Computed values

- IrNiZr (space group Imma), slab: large: RPBE (remark: +3.65 eV and +2.92 eV on other faces) adsorption energy of C less that of O by RPBE 2.961 eV
- CoTi2Zr (space group Cmcm): RPBE (remark: +3.58 eV and +3.14 eV on other faces) adsorption energy of C less that of O by RPBE 3.057 eV